DFT results

p(2×2)-reconstructed Si(100) (initially bare, buckled dimers) after an uptake of 13.5 F atoms nm⁻², one impact of a neutral 25 eV Ar atom, incident along the normal, on a line that passes 1.99 Å from F 0.9 Å above the top and 1.23 Å from F 0.2 Å below the top, slab at 0 K by r²SCAN (remark: not checked against measurements; one trajectory, not a mean) → energy of the relaxed post-impact slab and all outgoing species at rest, relative to the initial slab plus the isolated projectile 4.21 eV